[r2SCAN meta-GGA] Pd5GeSb (P4/mmm): formation enthalpy = -0.5 eV per atom
[r2SCAN meta-GGA] ThCu2As2 (Pnma): formation enthalpy = -0.8 eV per atom
[r2SCAN meta-GGA] Cs3MnH5 (I4/mcm): formation enthalpy = -0.3 eV per atom
[r2SCAN meta-GGA] Y5Sb4S (R-3m): formation enthalpy = -1.5 eV per atom
[HSE06 hybrid DFT] NaPdF3 (Pnma): formation enthalpy = -2.0 eV per atom
[r²SCANh] CaBiTaO5 (P21/c): formation enthalpy = -2.6 eV per atom
[r2SCAN meta-GGA] Mg5Rh6Ge (Immm): formation enthalpy = -0.6 eV per atom
[r2SCAN meta-GGA] SrSb3 (C2/m): formation enthalpy = -0.6 eV per atom